DFT results

r2SCAN+rVV10 gives orthorhombic iron diphosphide (001) covered by orthorhombic titanium digermanide (010), fit 4 (remark: this method failed a lab check: work of separation) a work of separation per unit area of 2.53 J m-2.